According to r2SCAN on HSE06 geometries, a S–S defect pair (S$_{C}$–S$_{C}$) in cubic diamond (C) (charge +1, spin 1/2, about C2h symmetry, nucleus: C with 3 C at 1.47 to 1.55 Å and 1 S at 1.67 Å, 1.67 Å from the atom with the most spin, mean of 2 alike) (remark: in a test radical the isotropic part was over 25% off the all-electron value) has an A$_{iso}$(¹³C) of -5.89 MHz and a dipolar ¹³C hyperfine coupling constant T (A∥ = a$_{iso}$ + 2T) of -0.99 MHz.
At the DD-PBE0 on HSE06 geometries level, a Be–Mg defect pair (Be$_{Si}$–Mg$_{Si}$) in 4H-SiC (4H polytype, charge -1, spin 1/2, on the hexagonal site of Si and the hexagonal site of Si, about C1 symmetry, nucleus: C with 4 Si at 1.88 to 1.91 Å, 2.89 Å from the atom with the most spin) (remark: may be spin-contaminated) shows an A$_{iso}$(¹³C) of 12.6 MHz, a dipolar ¹³C hyperfine coupling constant T (A∥ = a$_{iso}$ + 2T) of 9.81 MHz and an integrated spin magnetization in the atom's Voronoi volume of 0.084 electrons.